Calculated properties

Ba₂Sb₂O₅ (P2₁/c, #14) / r2SCAN shifted to the HSE06 gap / refractive index at long wavelengths 2.12 / electronic permittivity 4.51 / refractive index at 589 nm 2.22 / birefringence at long wavelengths 0.134 / birefringence at 589 nm 0.180 / onset of direct absorption at 1 per μm 2.79 eV
TaVCo (Amm2, #38) / r2SCAN / states at the Fermi level 0.86 per eV per atom